First-principles data

- ClCsO₃ [No. 31], (100) surface plane, film 6.6 angstroms in thickness: HSE06@PBE theoretical direct band gap 6.735 eV
- ordered CdS₀.₆Se₀.₄ [No. 8], (010) surface plane, film 4.3 angstroms in thickness: PBE theoretical direct band gap 2.015 eV
- Si (silicon), (001) surface plane, hydrogen-terminated film, 4.1 Å thick: HSE06@PBE theoretical direct band gap 3.355 eV [measured: bulk Si (diamond, Fd-3m): smallest direct gap 3.35 eV (0 K, at zone centre)]
- InN₃Sc₂ [No. 164]: r2SCAN theoretical direct band gap 2.486 eV